First-principles data

Within r2SCAN+rVV10//rev-vdW-DF2, the reaction Ru(EtCp)2* → Ru(EtCp)* + (EtCp)* on Ru(10-15) (remark: this method puts whole depositions too far uphill) is found to have a Δ_rE for separately adsorbed species of -2.47 eV.

CC(O)CC(C)O* → CC(O)CCO* + C* on Mo(321) was studied in rev-vdW-DF2 (remark: not checked against measurements), where its Δ_rE for separately adsorbed species equals -0.07 eV.